## Cr1 Rh5 V2 [Cm]
r²SCAN+rVV10 results
remark: doubtful
ΔHf: -0.29 eV per atom

## LaPt2P [Cmmm], on the lattice of LaRh2P
DFT-PBEsol results
⟨dNN⟩: 2.499 Å
average distance from the Pt site to its first coordination shell: 2.399 Å

## Hf2 Mg2 O8 Sn1 [C2/m]
DFT-r2SCAN results
ΔHf: -3.04 eV per atom

## Mo2 Nb1 Ta1 [Pmmm]
MACE-MPA-0 (machine-learned potential) results
bulk elastic modulus: 250 GPa

## Be1 Se2 Te1 Zn2 [P3m1]
SCAN results
calculated minimum vertical band gap: 1.082 eV

## zinc metagermanate [P2_1/m]
rSCAN results
electron effective mass m*: 0.32 m₀

## Hg1 Pb2 S1 Se2 [I4mm]
PET-OMAD-S (machine-learned potential) results
bulk elastic modulus: 54 GPa

## Ag4 Bi1 Pt4 [I4/mmm]
DFT-PBEsol results
average DOS within approximately ±0.2 eV of the Fermi level: 0.516 states/eV per atom
G_Hill: 36.43 GPa
Young's modulus (Voigt–Reuss–Hill average): 101.6 GPa
elastic tensor component C11: 209.0 GPa
elastic tensor component C12: 124.4 GPa
elastic tensor component C13: 143.6 GPa

## Hf4 S6 Se4 Sn1 [P3m1], under 0.5 GPa
HSE06+D3 results
calculated minimum vertical band gap: 2.106 eV
directional harmonic mean hole mass ⟨1/mh*⟩⁻¹: 0.332 m₀

## Fe1 Nb3 [P4/mmm]
AM05+SOC results
magnetic moment: 0.11 Bohr magnetons per atom

## A15 V3Sn, -0.5% (111) biaxial strain
DFT-HSE06 results
calculated bandgap energy: 0.00 eV
observed: unstrained V3Sn (A15, Pm-3n): band gap = 0 eV (a metal, no gap)

## zirconium silicon sulfide [P4/nmm], -3% (110) biaxial strain
DFT-r2SCAN results
lowest Γ-point phonon frequency excluding acoustic modes (imaginary reported as negative): 137.2 cm^-1

## nickel oxide [R-3m], +1.5% [1-100] uniaxial strain, lateral dimensions fixed
TM results
remark: doubtful
electron effective mass m*: 1.00 m₀

## C5 Fe1 Te5 [C2/c]
DFT-HSE06 results
calculated bandgap energy: 1.03 eV

## S5 Te3 Ti4 [Pm]
MS-PBEl results
average DOS within approximately ±0.4 eV of the Fermi level: 0.346 states/eV per atom

## Mo1 O8 Pb2 W1 [I-4], lattice parameters set to Ba2MoWO8 values
DFT-HSE06 results
calculated bandgap energy: 4.61 eV